At the RPBE level, a ScHf<sub>4</sub>TaGe<sub>4</sub>(110) slab [P4/m] (slab: large) shows an adsorption energy of OH by RPBE of -2.325 eV.

At the r²SCANh level, Bi<sub>23</sub>GaGe<sub>2</sub>O<sub>40</sub> [P1] shows a calculated band gap of 3.69 eV.

According to r2SCAN meta-GGA, a ZrGe<sub>11</sub>N<sub>16</sub>(100) slab [Pm] (remark: may be polar) has a surface energy of 1.72 J/m2.

According to r²SCAN+rVV10, TiS<sub>2</sub> (titanium disulfide) [R3m] has a density of 3.19 g/cm³, an energy above competing phases of 167 meV/atom and a cohesive energy of 5.02 eV/atom. In the lab, TiS2 (C6, P-3m1) shows a density of 3.27 g/cm³. In the lab, TiS2 (P-3m1) shows a cohesive energy of 4.94 eV per atom (heats of formation).

According to GW (G0W0@r²SCAN), magnesite (magnesium carbonate) [R-3c] has a calculated band gap of 9.16 eV.

At the r2SCAN meta-GGA level, the (01-15) surface of Fe3Rh4Si [R-3m] shows a work function of 4.45 eV.

At the r2SCAN meta-GGA level, the (001) surface of ScZr4N5 [I4/m] (remark: on (001), with the saddle 0.48 eV below the gas) shows a barrier to splitting gaseous H2O in r2SCAN of 0.00 eV.

At the r2SCAN meta-GGA level, Cu<sub>3</sub>Mn<sub>3</sub>O<sub>8</sub> [C2/m] shows a bulk modulus of 170 GPa.

At the HSE06 hybrid DFT level, orthorhombic indium molybdate shows a calculated band gap of 5.63 eV.

At the r2SCAN meta-GGA level, GdMnAl<sub>4</sub> [Cmcm] shows a bulk modulus of 81 GPa.

According to r²SCANh, Y<sub>7</sub>InCr<sub>8</sub>Te<sub>8</sub>O<sub>48</sub> [P-1] has a magnetic moment of 0.00 μB/atom.

At the r²SCAN+rVV10 level, a CrCd<sub>4</sub>In<sub>7</sub>Sn<sub>4</sub>As<sub>16</sub>(213) slab [I-4] shows a surface energy of 0.81 J/m2.

According to r²SCAN+rVV10, averaged at 300 K, ordered Ga<sub>0.75</sub>Al<sub>0.25</sub>N [Pm] has a mean hole mass of 1.53 mₑ.

According to r²SCAN+U, Sr<sub>16</sub>AgCo<sub>7</sub>Te<sub>8</sub>O<sub>48</sub> [P-1] has a calculated band gap of 0.48 eV.

At the DFT (PBEsol) level, V<sub>7</sub>Sn [I4/mmm] (face: (0 0 1)) shows a mean surface energy of the equilibrium shape of 2.34 J/m², a share of the equilibrium shape on its main form of face of 31 %, a flatness of the equilibrium shape of 1.13, an elongation of the equilibrium shape of 1, a sphericity of the equilibrium shape of 0.96 and a formation energy of a 5 nm particle of 0.222 eV per atom.

At the r2SCAN meta-GGA level, CaRu4As12 [Im-3] shows a magnetic moment of 0.00 μB/atom.